{"formula": "monoclinic As4N3F3", "sg": "C2/m, #12", "xc": "DFT (PBE)", "cell volume per atom [Å3/atom]": 14.1}
{"formula": "hexagonal PbSrH4", "sg": "P-6m2, #187", "xc": "DFT-LDA", "cell volume per atom [Å3/atom]": 12.0}
{"formula": "AgCuAl2", "sg": "P-6m2", "case": "+2% biaxial strain in the (10-10) plane", "xc": "DFT-LDA", "D(E) averaged from about 0.2 eV below to about 0.2 eV above EF [states/eV per atom]": 0.257}
{"formula": "monoclinic GeSi2", "sg": "C2/m, #12", "case": "+3% uniaxial strain along [100], other dimensions held", "xc": "DFT (PBE)", "average nearest-neighbor distance [Å]": 2.406, "smallest first-neighbour distance of silicon [Å]": 2.369, "d_max from Si to its first coordination shell [Å]": 2.479}
{"formula": "orthorhombic ordered NiGe0.25Si0.75", "sg": "Cmc21, #36", "case": "on the lattice of Pt4GeSi3", "xc": "DFT (r2SCAN)", "D(E) averaged from about 0.4 eV below to about 0.4 eV above EF [states/eV per atom]": 0.373}
{"formula": "rhombohedral HfSiC2", "sg": "R3m, #160", "case": "+2.25% shear strain between [11-20] and [1-100]", "xc": "DFT-LDA", "remark": "without LO-TO splitting", "highest optical phonon frequency at Γ [cm^-1]": 791}
{"formula": "tetragonal ordered Sn0.2Si0.8C", "sg": "I-4m2, #119", "xc": "DFT (PBEsol)", "enthalpy of formation [eV per atom]": 0.00}
{"formula": "Cd2SSe", "sg": "Cm", "xc": "HSE06@PBE", "calculated E_gap [eV]": 1.53}